DFT results

ZrP2O6F2 (P-3m1) by r²SCAN+rVV10 -> effective mass of holes in the a–b plane 1.6 m₀, hole mass parallel to the c-axis 48 m₀
tetragonal CrRh3Pt12 (P4/mmm, tetragonal) by DFT (r2SCAN) -> chromium 3d occupation number per atom 4.9, Cr 3d-band center vs. EF (occupied states) -2.18 eV, rhodium 4d occupation number per atom 8.2, Rh 4d-band center vs. EF (occupied states) -2.63 eV, platinum 5d occupation number per atom 8.9, Pt 5d-band center vs. EF (occupied states) -3.65 eV
K2LiGeCl5 (Cmc21) by r²SCAN+rVV10 shifted to the HSE06 gap -> refractive index n (λ → ∞) 1.77, optical dielectric constant 3.14, real part of the complex refractive index at 589 nm 1.82, long-wavelength Δn 0.030, Δn(589 nm) 0.037, Abbe value 23
monoclinic K2InPu3O12 (C2, monoclinic) by DFT (r2SCAN) -> effective DOS Nv (T = 300 K) 5.5e+20 per cm³, VB1–VB2 splitting in the spin channel of the VBM 0.02 eV, depth of the opposite-spin valence-band top below the VBM 0.74 eV
tetragonal Rb2MnSbF6 (I4/mmm, tetragonal) by r²SCAN+U -> VB1–VB2 splitting in the spin channel of the VBM 0.28 eV
hexagonal Ru3Pt (P-6m2, hexagonal) by DFT (r2SCAN) -> energy width ΔE of the hyperbolic window 0.00 eV, interband ε2 averaged over 800–2500 nm 81
Ba2CdBi2 (Cmc21) by r²SCAN+rVV10 -> C11 65.4 GPa, C12 24.4 GPa, C13 22.7 GPa, C22 49.3 GPa, C23 20.7 GPa, C33 32.7 GPa
rhombohedral Yb3Pd4 (R-3, rhombohedral) by DFT (r2SCAN) -> atomic volume 20 Å³ per atom
tetragonal CaPdGa6 (P4/mmm, tetragonal) by DFT (r2SCAN) -> real part ε1 of the complex permittivity for 633 nm light -3.6, imaginary relative permittivity (2nk) at 633 nm 25
tetragonal Nb2VFe (P4/mmm, tetragonal) by DFT (r2SCAN) -> 450 nm reflectance 57 %, 550 nm reflectance 63 %, 633 nm reflectance 63 %, 650 nm reflectance 63 %
orthorhombic Ca2Ir4PtB4 (Fmmm, orthorhombic) by DFT (r2SCAN) -> atomic volume 14 Å³ per atom
C18H12O6Si (P-1) by r²SCAN+rVV10 -> E above hull 324 meV per atom, atomisation energy per atom 5.40 eV per atom, density 1.55 g cm⁻³
monoclinic V3WCr (C2/m, monoclinic) by DFT (r2SCAN) -> minimum V–Cr interatomic distance 2.54 angstrom, first-neighbor distance r(V–V) 2.56 angstrom, minimum W–Cr interatomic distance 2.59 angstrom
rhombohedral AgNi2IO6 (R3, rhombohedral) by r²SCAN+U -> magnitude of the Ni spin magnetic moment with spin-orbit coupling 1.69 μB
tetragonal La3ZrIn12 (P4/mmm, tetragonal) by DFT (r2SCAN) -> calculated VBM–CBM gap 0.0 eV
tetragonal CaZn4 (I4/mmm, tetragonal) by DFT (r2SCAN) -> color coordinate L* 87, color coordinate a* 2, CIE b* -4, CIELAB chroma C* 4